Task: estimate the PBE result for CsCl-type LiPb(110) surface (12.4 Å thick film).
Answer: average DOS within approximately ±0.2 eV of the Fermi level 0.356 states/eV per atom

Task: estimate the r2SCAN+rVV10 result for a (11-20) slab of TiAs (titanium arsenide) (P6_3/mmc, #194) (7.3 Å thick film).
Answer: average DOS within approximately ±0.2 eV of the Fermi level 0.795 states/eV per atom

Q: What does PBEsol give for body-centered tetragonal indium(001) surface (9.1 Å thick film) (remark: doubtful: the k-mesh, or the interpolation on it, may be too coarse)?
A: The average DOS within approximately ±0.2 eV of the Fermi level is 0.516 states/eV per atom.

Task: estimate the PBE result for C54-titanium disilicide(010) surface (10.2 Å thick film).
Answer: average DOS within approximately ±0.2 eV of the Fermi level 0.569 states/eV per atom